Relaxed structures from a DFT study of an N vacancy near the interface of HfO2 on GaN(0001)

They can include metastable forms and reference structures, such as a clean host or a free molecule. Learned potentials proposed many of the starting structures, and made any amorphous part.

A periodic cell (Ga150H8Hf72N149O146, charge -2, net moment 1 μB), relaxed in HSE06:
525
Lattice="11.037 11.47 0 -11.92 11.47 0 0.3635 -0.1144 23.3649" pbc="T T T"
N -2.543 2.55 0.07
N -0.592 4.637 0.146
N -6.578 6.373 0.117
N -10.49 10.226 0.134
N 0.995 10.335 0.078
N -5.203 11.889 0.092
N 6.276 11.897 0.098
N -2.973 14.081 0.088
N -6.134 14.832 0.078
N 5.345 14.845 0.087
N 2.126 15.458 0.122
N -1.674 19.337 0.104
N 0.545 1.521 0.199
N 2.631 3.778 0.173
N 4.838 6.414 0.166
N -1.231 7.889 0.151
N -4.482 8.637 0.222
N 6.989 8.631 0.226
N -7.304 9.318 0.229
N 4.188 9.404 0.22
N 0.124 13.11 0.186
N -0.951 16.204 0.151
N 1.406 18.49 0.171
N -3.471 5.632 0.279
N -2.153 10.938 0.334
N -3.93 17.114 0.285
N 9.311 10.894 0.355
N -8.237 12.368 0.392
N 3.225 12.48 0.37
Ga 1.289 5.274 0.476
Ga 0.712 8.407 0.615
Ga 4.349 4.562 0.707
Ga -2.656 9.083 0.742
Ga 3.937 16.035 0.719
Ga 0.11 19.881 0.713
Ga -3.117 20.522 0.741
Ga -0.752 2.859 0.833
Ga -3.915 3.778 0.772
Ga -1.624 6.101 0.819
Ga -5.642 10.077 0.848
Ga -8.682 10.545 0.781
Ga 2.796 10.619 0.75
Ga -3.442 12.323 0.783
Ga 8.036 12.29 0.801
Ga -1.201 14.401 0.819
Ga -4.379 15.258 0.776
Ga 0.813 16.733 0.808
Ga -2.1 17.577 0.826
Ga -4.839 6.857 0.947
Ga 3.354 7.657 0.864
Ga 5.855 10.091 0.854
Ga -6.537 13.088 0.876
Ga 4.953 13.099 0.879
Ga -9.68 13.564 0.927
Ga 1.8 13.686 0.906
Ga 3.132 19.062 0.902
Ga 6.592 6.864 0.959
Ga -0.34 11.415 0.966
Ga -0.798 22.805 1.011
N 1.363 5.328 2.625
N 4.446 4.566 2.716
N 0.514 8.394 2.684
N -2.602 9.142 2.739
N 4.005 16.041 2.724
N 0.068 19.849 2.723
N -3.043 20.593 2.744
N -0.8 2.981 2.795
N -3.898 3.808 2.753
N -1.7 6.097 2.774
N 3.576 7.629 2.82
N -5.655 9.972 2.807
N 5.828 9.978 2.811
N -8.752 10.644 2.78
N 2.728 10.677 2.752
N -3.454 12.235 2.756
N 8.026 12.224 2.77
N -6.545 13.004 2.813
N 4.938 13.011 2.813
N 1.826 13.732 2.842
N -1.248 14.477 2.797
N -4.349 15.283 2.758
N 0.912 16.783 2.774
N -2.147 17.567 2.787
N 3.14 19.079 2.832
N -4.811 6.851 2.854
N -0.375 11.422 2.871
N -9.663 13.69 2.859
N -5.259 18.323 2.864
N -0.824 22.86 2.908
Ga 2.671 4.064 3.326
Ga -0.36 4.803 3.34
Ga 1.789 7.089 3.348
Ga -1.242 7.895 3.349
Ga -2.574 2.53 3.413
Ga -3.447 5.583 3.421
Ga 4.87 6.335 3.402
Ga -4.347 8.663 3.413
Ga 7.122 8.659 3.418
Ga -7.418 9.407 3.414
Ga 4.05 9.415 3.387
Ga 0.98 10.132 3.397
Ga -2.166 10.916 3.405
Ga 9.301 10.898 3.425
Ga -5.208 11.741 3.428
Ga 6.268 11.741 3.437
Ga -8.31 12.432 3.417
Ga 3.166 12.448 3.405
Ga -3.023 14.007 3.408
Ga -6.132 14.804 3.389
Ga 5.361 14.804 3.393
Ga 2.256 15.53 3.406
Ga -0.841 16.27 3.416
Ga -3.908 17.055 3.428
Ga 4.454 17.797 3.433
Ga 1.357 18.568 3.405
Ga -1.699 19.355 3.392
Ga 0.539 21.593 3.44
Ga 0.498 1.727 3.474
Ga 0.059 13.219 3.458
N 2.698 4.061 5.322
N -0.38 4.812 5.337
N 1.808 7.102 5.338
N -1.263 7.883 5.338
N 0.493 1.75 5.414
N -3.464 5.588 5.377
N 4.907 6.349 5.365
N -4.347 8.644 5.373
N 7.13 8.645 5.378
N -7.429 9.398 5.374
N 4.045 9.407 5.357
N 0.953 10.158 5.365
N -2.152 10.927 5.365
N 9.321 10.919 5.381
N -5.216 11.705 5.375
N 6.261 11.709 5.38
N -8.314 12.449 5.37
N 3.161 12.461 5.36
N 0.055 13.231 5.403
N -3.022 13.996 5.377
N 8.457 13.993 5.379
N -6.116 14.775 5.35
N 5.366 14.78 5.353
N 2.266 15.535 5.369
N -0.829 16.286 5.384
N -3.908 17.06 5.384
N 4.473 17.82 5.382
N 1.373 18.578 5.373
N -1.704 19.35 5.366
N 0.512 21.62 5.396
Ga 2.276 2.271 5.961
Ga -0.816 3.047 6.016
Ga 4.462 4.568 5.964
Ga 1.377 5.326 5.978
Ga -1.687 6.099 5.982
Ga -4.794 6.866 6.005
Ga 6.67 6.864 5.999
Ga 3.574 7.624 5.969
Ga 0.495 8.375 5.989
Ga -2.582 9.145 6.009
Ga 8.889 9.143 6.028
Ga -5.667 9.917 6.002
Ga 5.803 9.918 5.996
Ga -8.755 10.668 6.002
Ga 2.719 10.671 5.982
Ga -0.382 11.432 5.986
Ga 11.092 11.429 6.004
Ga -3.456 12.206 6.01
Ga 8.021 12.206 6.018
Ga -6.546 12.979 5.968
Ga 4.93 12.982 5.969
Ga 1.834 13.737 5.977
Ga -1.263 14.51 6.031
Ga -4.35 15.273 5.992
Ga 7.136 15.274 5.994
Ga 4.036 16.039 5.993
Ga 0.934 16.799 6.012
Ga -2.144 17.571 6.014
Ga 3.143 19.093 6.003
Ga 0.051 19.844 6.026
N 2.278 2.269 7.914
N 4.484 4.568 7.917
N 3.575 7.626 7.942
N 5.8 9.913 7.948
N 2.714 10.677 7.934
N -0.385 11.452 7.944
N -6.536 12.963 7.912
N 4.942 12.966 7.911
N 1.836 13.74 7.925
N -4.337 15.269 7.947
N 7.143 15.268 7.949
N 4.046 16.041 7.938
N -0.811 3.048 7.998
N 1.378 5.329 7.957
N -1.701 6.099 7.958
N -4.801 6.871 7.97
N 6.674 6.872 7.966
N 0.485 8.381 7.957
N -2.587 9.155 7.973
N 8.892 9.154 7.988
N -5.676 9.91 7.954
N -8.762 10.672 7.951
N 11.093 11.45 7.958
N -3.454 12.194 7.966
N 8.025 12.193 7.973
N -1.253 14.518 8.008
N 0.936 16.802 7.982
N -2.146 17.571 7.98
N 3.138 19.094 7.968
N 0.043 19.849 7.986
Ga 2.724 4.047 8.529
Ga 0.939 10.179 8.549
Ga -8.305 12.472 8.529
Ga 3.175 12.468 8.527
Ga -6.117 14.747 8.525
Ga 5.366 14.745 8.536
Ga 2.285 15.517 8.546
Ga 0.532 1.752 8.584
Ga -0.384 4.846 8.625
Ga -3.472 5.594 8.58
Ga 4.898 6.353 8.574
Ga 1.817 7.118 8.584
Ga -1.281 7.878 8.627
Ga -4.351 8.66 8.63
Ga 7.122 8.661 8.626
Ga -7.434 9.408 8.599
Ga 4.039 9.406 8.58
Ga -2.127 10.927 8.631
Ga 9.351 10.928 8.644
Ga -5.229 11.686 8.584
Ga 6.248 11.687 8.584
Ga 0.088 13.219 8.586
Ga -3.032 13.974 8.58
Ga 8.451 13.975 8.582
Ga -0.829 16.317 8.642
Ga -3.92 17.064 8.584
Ga 4.466 17.824 8.596
Ga 1.378 18.59 8.612
Ga 0.498 21.651 8.569
Ga -1.726 19.349 8.652
N 3.197 12.476 10.45
N 2.762 4.037 10.468
N -3.498 5.586 10.533
N 4.875 6.357 10.543
N 4.027 9.416 10.537
N 0.933 10.195 10.486
N -5.221 11.672 10.53
N 6.256 11.674 10.53
N -8.283 12.48 10.454
N -6.105 14.728 10.453
N 5.373 14.726 10.462
N 2.319 15.506 10.482
N -3.941 17.058 10.537
N 0.493 21.668 10.502
N 0.564 1.766 10.559
N -0.376 4.854 10.641
N 1.795 7.115 10.57
N -1.292 7.878 10.589
N -4.364 8.675 10.584
N 7.113 8.681 10.578
N -7.448 9.417 10.554
N -2.104 10.937 10.597
N 9.376 10.938 10.608
N 0.12 13.235 10.56
N -3.032 13.954 10.551
N 8.449 13.952 10.554
N 4.437 17.825 10.562
N 1.357 18.589 10.593
N -1.733 19.348 10.612
N -0.82 16.328 10.655
Ga 2.365 2.27 11.122
Ga -0.806 3.026 11.07
Ga 4.522 4.531 11.105
Ga 1.467 5.279 11.119
Ga -4.811 6.892 11.147
Ga 6.662 6.897 11.125
Ga 0.467 8.446 11.106
Ga -8.772 10.721 11.085
Ga 2.704 10.717 11.073
Ga 1.925 13.734 11.119
Ga -1.251 14.497 11.067
Ga -4.374 15.254 11.058
Ga 7.108 15.253 11.059
Ga 4.081 15.998 11.121
Ga 1.025 16.751 11.137
Ga 0.027 19.921 11.127
Ga 3.56 7.656 11.175
Ga -0.342 11.448 11.242
Ga -3.481 12.142 11.17
Ga 7.996 12.14 11.177
Ga -6.53 12.964 11.15
Ga 4.947 12.962 11.155
Ga 3.125 19.127 11.196
Ga -1.775 6.121 11.296
Ga -2.599 9.158 11.328
Ga 8.874 9.161 11.338
Ga -5.705 9.94 11.271
Ga 5.767 9.941 11.258
Ga 11.138 11.454 11.257
Ga -2.224 17.592 11.318
O -0.883 2.784 12.918
O 2.056 5.269 12.931
H -2.618 9.247 12.883
H 8.849 9.246 12.892
O -8.972 11.034 12.865
O 2.501 11.025 12.856
O -6.568 12.758 12.948
O -1.332 14.262 12.913
O 7.081 15.149 12.929
O -4.395 15.16 12.929
O -7.119 15.711 12.93
O 4.354 15.7 12.944
O 1.619 16.749 12.942
O 2.493 2.409 13.013
O -5.065 6.892 12.988
O 6.417 6.914 12.965
O 0.628 8.618 12.979
O 4.901 12.757 12.953
O 2.059 13.848 13.008
O 0.196 20.105 12.996
O 0.335 0.093 13.124
O -2.196 6.236 13.074
O 3.388 7.869 13.056
O -5.817 9.922 13.13
O 5.636 9.923 13.117
O -0.108 11.552 13.107
O -3.618 12.093 13.094
O 7.858 12.08 13.102
O -2.661 17.712 13.096
O 2.959 19.338 13.078
Hf 1.531 7.038 13.879
Hf -3.101 13.945 13.92
Hf 8.38 13.936 13.917
Hf 1.095 18.524 13.901
Hf 0.7 1.942 13.995
Hf 0.245 13.407 13.979
Hf -5.043 5.097 14.093
Hf 5.155 8.068 14.146
Hf -5.483 16.592 14.072
Hf -6.333 8.04 14.194
Hf -7.995 12.301 14.173
Hf 3.457 12.316 14.161
Hf 3.348 4.347 14.33
Hf -10.24 10.21 14.347
Hf 1.224 10.203 14.321
Hf 2.901 15.823 14.344
O 4.705 6.06 14.588
Hf -4.588 11.089 14.631
O 4.272 17.51 14.618
O -0.03 5.992 14.703
Hf 6.889 11.095 14.659
O -0.477 17.471 14.695
Hf -2.04 6.182 15.018
O -4.66 9.013 14.999
O 6.835 9.016 14.972
Hf -2.483 17.657 15.039
O -2.48 4.086 15.067
O -10.03 12.278 15.132
O 1.406 12.28 15.147
O -2.896 15.573 15.069
O 1.487 3.425 15.207
O -8.377 10.461 15.163
O 3.064 10.482 15.165
O 1.052 14.906 15.156
O -1.45 13.283 15.343
O -1.017 1.837 15.365
O 2.417 5.9 15.419
O -7.94 14.019 15.441
O 1.986 17.394 15.415
O 1.478 8.283 15.451
O -6.333 11.869 15.534
O 5.11 11.881 15.538
O -4.152 13.201 15.531
O 7.298 13.166 15.511
O 3.51 14.01 15.462
O 1.023 19.772 15.472
O -4.038 6.269 15.555
O -4.483 17.774 15.568
O -5.889 15.569 15.737
O -0.156 10.146 15.784
O 5.572 15.557 15.778
O -0.577 21.645 15.819
O -2.926 10.745 15.864
O 8.547 10.732 15.884
O -7.188 8.382 16.11
O 4.327 8.427 16.064
O -1.787 7.947 16.206
Hf 0.261 16.412 16.33
O -2.236 19.408 16.276
Hf 0.707 4.965 16.359
Hf -3.613 8.898 16.673
Hf 7.817 8.855 16.679
Hf -1.169 11.657 16.678
Hf 10.279 11.658 16.689
Hf -5.919 13.722 16.71
Hf 5.56 13.703 16.703
Hf -2.088 3.141 16.928
O -1.493 5.269 16.876
Hf 3.022 7.186 16.927
Hf -7.265 10.393 16.859
Hf 4.177 10.423 16.852
Hf -2.554 14.614 16.923
O -1.899 16.725 16.898
Hf 2.539 18.595 17.014
O 6.229 10.206 17.12
Hf -9.372 13.704 17.052
Hf 2.061 13.706 17.065
Hf 0.004 8.594 17.172
O -5.235 10.18 17.153
Hf -0.418 20.069 17.204
O 4.594 5.81 17.251
O 2.007 15.842 17.35
O 4.229 17.352 17.331
O 2.393 4.339 17.415
Hf -4.785 5.462 17.43
Hf -5.333 16.946 17.405
O 0.859 1.214 17.534
O 0.722 6.626 17.526
O -0.484 14.949 17.482
O 0.33 18.078 17.46
O -0.089 3.604 17.622
O 0.432 12.604 17.587
O 7.102 14.923 17.573
O -4.398 14.975 17.586
O -8.32 12.014 17.66
O 3.118 12.025 17.708
O 2.072 8.961 17.805
O -4.504 7.494 17.881
O 6.816 7.527 17.886
O 1.626 20.376 17.874
O -2.122 12.903 18.025
O 9.387 12.916 18.05
O 3.977 14.312 18.116
O -7.451 14.38 18.087
O -0.854 10.182 18.185
O -1.313 21.697 18.204
O -5.803 12.412 18.339
O 5.683 12.411 18.353
O -3.282 9.604 18.684
O 8.152 9.575 18.689
O -7.058 9.842 18.85
O 4.413 9.885 18.835
Hf 3.394 16.217 18.815
O -3.513 17.393 18.833
Hf 3.707 4.837 18.894
Hf -1.101 5.619 18.891
O -3.072 5.753 18.88
Hf -1.575 17.202 18.876
O 3.223 6.891 18.952
O -1.189 7.64 19.122
O 2.615 18.189 19.082
O -1.255 19.186 19.122
Hf 0.134 2.272 19.209
Hf -5.112 10.592 19.191
Hf 6.356 10.593 19.173
Hf -0.398 13.735 19.175
O 2.297 2.512 19.277
O 1.649 14.249 19.317
O 5.427 16.325 19.254
O -6.105 16.428 19.26
Hf 3.905 12.631 19.633
Hf -7.601 12.733 19.571
O -1.816 15.252 19.557
O -1.365 3.688 19.658
Hf -3.514 7.607 19.7
Hf -8.624 8.938 19.738
Hf 2.862 8.893 19.681
Hf 7.732 7.631 19.765
Hf -1.828 10.472 19.965
Hf 9.629 10.495 19.955
O 1.832 5.027 20.267
O -0.527 12.038 20.299
O -0.113 0.62 20.365
O -5.02 8.921 20.433
O -9.207 10.691 20.375
O 2.359 10.693 20.368
O -3.563 11.647 20.448
O 7.91 11.639 20.441
O 6.32 8.941 20.483
O 1.271 7.828 20.63
O -6.218 11.573 20.729
O 5.28 11.56 20.747
O -6.346 14.013 20.656
O 5.128 13.989 20.701
O 0.927 16.61 20.835
O 0.943 19.389 20.921
O -2.89 20.171 20.924
O -2.431 8.748 21.041
O 3.467 16.172 20.96
O 4.039 4.71 21.107
O -1.254 5.855 21.084
O -7.451 7.927 21.127
Hf -5.773 15.928 21.148
O -1.834 17.391 21.057
O -4.553 6.468 21.185
O 3.877 7.926 21.234
O -0.292 9.866 21.235
Hf 5.739 15.891 21.161
O -5.072 17.956 21.236
O 0.363 2.988 21.266
O 2.52 12.976 21.299
O -0.282 14.329 21.26
O -3.958 14.893 21.257
O 7.503 14.894 21.287
Hf -1.061 19.326 21.293
O -0.815 21.371 21.286
Hf -0.615 7.84 21.379
O -8.939 12.939 21.386
Hf 2.336 3.374 21.49
Hf 2.482 6.475 21.525
Hf -4.839 12.832 21.5
Hf 6.67 12.835 21.52
Hf 1.667 14.824 21.455
Hf 2.225 17.919 21.469
Hf 1.022 11.41 21.594
Hf -1.939 15.412 21.635
Hf -1.423 3.891 21.706
Hf -10.495 11.44 21.65
Hf -5.666 8.022 22.057
Hf 5.661 8.041 22.157
H -3.212 5.743 22.653
H -1.693 10.814 22.69
H 9.798 10.778 22.714
H -7.938 12.376 22.743
H 3.54 12.473 22.719
H -3.674 17.245 22.664
